First-principles data

rSCAN predicts that Sc3Ga2Al3As8 in Cmm2 has a computed minimum direct energy gap of 0.970 eV.

r²SCAN predicts that CuZn7O8 in P4/mmm, no. 123 has a magnetic moment of 0.06 μB/atom.